Ca3Pd2Ag [P4/mmm, #123], neutral vacant palladium site, 24-atom cell, chemical potentials of the pure elements
functional: MACE-MPA-0 (machine-learned potential)
formation energy: 1.27 eV

ZrCo4P2 [P42/mnm, #136], neutral vacant zirconium site, 28-atom cell, chemical potentials of the pure elements
functional: r²SCAN
remark: doubtful: it includes the strain energy of another functional's geometry
formation energy: 3.78 eV

Sn3Ge4Si5 [Pm, #6], neutral germanium on the silicon site (site 3 of 5), 24-atom cell, chemical potentials of the pure elements
functional: LDA
remark: doubtful: it includes the strain energy of another functional's geometry
formation energy: -0.11 eV

LaPt3Al2 [Cmcm, #63], neutral lanthanum interstitial, 24-atom cell, chemical potentials of the pure elements
functional: SevenNet-0 (machine-learned potential)
formation energy: 1.54 eV

WRuCo2 [P4/mmm], neutral B interstitial, 32-atom cell, from the pure elements
functional: SevenNet-0 (machine-learned potential)
formation energy: -0.66 eV

Cu2ZnSnSeTe3 [Cm, #8], neutral vacant copper site, 32-atom cell, chemical potentials of the pure elements
functional: LDA
remark: doubtful: it includes the strain energy of another functional's geometry
formation energy: 0.50 eV

In2GaP2As [Pm], neutral P vacancy (site 2 of 4), 24-atom cell, from the pure elements
functional: LDA
remark: doubtful: it includes the strain energy of another functional's geometry
formation energy: 2.60 eV

Pb3SnS4 [Pmn21, #31], neutral tin on the lead site (site 1 of 2), 32-atom cell, chemical potentials of the pure elements
functional: r²SCAN
formation energy: 0.51 eV

In5AlAs6 [P31m, #157], neutral vacant indium site (site 1 of 2), 36-atom cell, chemical potentials of the pure elements
functional: r²SCAN+D3(BJ)-ATM
remark: doubtful
formation energy: 3.88 eV

Ba3Sr2Ca [Cmmm, #65], neutral interstitial oxygen, 24-atom cell, chemical potentials of the pure elements
functional: MACE-MPA-0 (machine-learned potential)
formation energy: -5.13 eV

La2Pd6Sn [P-3, #147], neutral lanthanum interstitial, 27-atom cell, chemical potentials of the pure elements
functional: PBEsol
formation energy: 2.55 eV

Ba2MgPd4Sb3 [P-4m2], neutral C interstitial, 30-atom cell, from the pure elements
functional: MACE-MPA-0 (machine-learned potential)
formation energy: 2.83 eV

NbTi5C6 [P-3m1, #164], neutral vacant carbon site (site 2 of 3), 48-atom cell, chemical potentials of the pure elements
functional: r²SCAN
formation energy: 1.20 eV

NaBaHgSb [F-43m, #216], neutral vacant barium site, 32-atom cell, chemical potentials of the pure elements
functional: r²SCAN
remark: doubtful: two programs disagree under PBEsol
formation energy: 3.31 eV

TaMoS3Se [P-3m1, #164], neutral selenium on the sulfur site (site 3 of 3), 36-atom cell, chemical potentials of the pure elements
functional: r²SCAN+rVV10
formation energy: 0.62 eV

AlB2As3 [P3m1, #156], neutral vacant aluminum site, 54-atom cell, chemical potentials of the pure elements
functional: SevenNet-0 (machine-learned potential)
formation energy: -0.08 eV

ZnGa8Al2 [P4/mmm], neutral Al vacancy, 33-atom cell, from the pure elements
functional: r²SCAN
remark: doubtful
formation energy: -0.17 eV

YSc3In2N6 [C2, #5], neutral vacant nitrogen site (site 3 of 3), 36-atom cell, chemical potentials of the pure elements
functional: HSE06
remark: doubtful: it includes the strain energy of another functional's geometry
formation energy: 3.37 eV

Zr12In3Ga [P4/mmm], neutral Zr-on-In antisite (site 1 of 2), 32-atom cell, from the pure elements
functional: r²SCAN+SOC
remark: doubtful: it includes the strain energy of another functional's geometry
formation energy: 1.84 eV

WPd12In3 [P4/mmm, #123], neutral vacant palladium site (site 5 of 5), 32-atom cell, chemical potentials of the pure elements
functional: HSE06
remark: doubtful: it includes the strain energy of another functional's geometry
formation energy: 1.37 eV

Mo2V2S7Te [P3m1], neutral S vacancy (site 6 of 7), 36-atom cell, from the pure elements
functional: HSE06+D3(BJ)
remark: doubtful: it includes the strain energy of another functional's geometry
formation energy: 1.91 eV

YCu11Zn [P-1], neutral B interstitial, 26-atom cell, from the pure elements
functional: PBEsol
formation energy: 1.22 eV

Au12CuIn3 [Amm2], neutral In vacancy (site 2 of 2), 32-atom cell, from the pure elements
functional: r²SCAN+D3(BJ)-ATM
formation energy: 1.18 eV

Ti3Mo2Pt [P4/mmm], neutral Ti vacancy (next to 4 Mo, 4 Pt and 6 Ti), 24-atom cell, from the pure elements
functional: PBEsol
formation energy: 3.50 eV

BaBiBO4 (barium bismuth oxyborate) [C2/m, #12], neutral oxygen interstitial, 42-atom cell, chemical potentials of the pure elements
functional: r²SCAN
formation energy: 0.68 eV

La9In3C2 [P-3m1, #164], neutral indium on the lanthanum site (14-fold site), 28-atom cell, chemical potentials of the pure elements
functional: HSE06
remark: doubtful: it includes the strain energy of another functional's geometry
formation energy: 0.94 eV

ordered KCaP0.5As0.5 [P4mm, #99], neutral vacant calcium site, 24-atom cell, chemical potentials of the pure elements
functional: r²SCAN
formation energy: 4.39 eV

MgCd2Se3 [Cm], neutral Mg interstitial, 24-atom cell, from the pure elements
functional: PBEsol
formation energy: 1.30 eV

Sr2CaLaIr [P4/mmm, #123], neutral vacant iridium site, 30-atom cell, chemical potentials of the pure elements
functional: r²SCAN+SOC
remark: doubtful: it includes the strain energy of another functional's geometry
formation energy: 1.01 eV

Ni2AgTe3 [P-3m1, #164], neutral silver on the nickel site (next to 6 Te), 36-atom cell, chemical potentials of the pure elements
functional: MACE-MPA-0 (machine-learned potential)
formation energy: 0.56 eV

ordered Ba0.5Sr0.25Ca0.25 [P4mm, #99], neutral barium interstitial, 32-atom cell, chemical potentials of the pure elements
functional: PET-OMAD-S (machine-learned potential)
formation energy: 1.33 eV

ZrPdZn11 [P-1, #2], neutral vacant zinc site (next to 2 Pd and 8 Zn), 26-atom cell, chemical potentials of the pure elements
functional: PET-OMAD-S (machine-learned potential)
formation energy: 1.03 eV